With HSE06@PBE, we obtain for a freestanding sheet of SnGeSSe [No. 11] (2 layers) (remark: doubtful: the k-points may have missed a band edge, or a crossing of bands) an E_vac − E_CBM of 3.62 eV.
With revTPSS, we obtain for the (10-10) surface of AlN (aluminum nitride) (10.8 Å film) (remark: doubtful: it includes the strain energy of another functional's geometry) a surface energy of 2.31 J m-2.
Calculations on a (001) film of HfTa2Ge2Si4 (about 13 Å thick (on the ordered crystal's own axes)) with rSCAN yield a vacuum work function of 4.33 eV.
Calculations on TiSiN2O [P21] with rSCAN (remark: doubtful: it includes the strain energy of another functional's geometry) yield a formation energy of -1.86 eV/atom.